DFT results

Crystal & Symmetry & Method & Remark & Calculated least direct gap [eV] \\
\hline
LiSm3SiS7 & P63 & DFT-HSE06 & 4f levels left out & 2.93 \\